DFT results

monoclinic Be2MgH6 (C2/m, #12) / r2SCANh / calculated band gap: 5.53 eV
Rb2NaLiTe2 (P-4m2) / r2SCAN+rVV10 / calculated band gap: 2.70 eV